Calculated properties

When three-step thermal ALD of Ir on Ir(211) with CpIr(η4-C4H6), O₃ and H₂ dosed in that order (doses: 10 Pa for 2 s then 100 Pa for 10 s then 100 Pa for 10 s, with 5 s purges) is calculated with a mean-field microkinetic model on optB88-vdW//rev-vdW-DF2 (worse than guessing on published processes) (remark: this model missed its lab check; every site acts as a step edge in the model; the precursor already loosens a ligand as it lands; the model has no sink for the precursor's carbon, so any that stays limits growth; self-limited growth; the outcome rests on a by-product's vapour pressure, which is very unsure), the net Ir loading per cycle at T = 400 °C is 9.8 atoms/nm².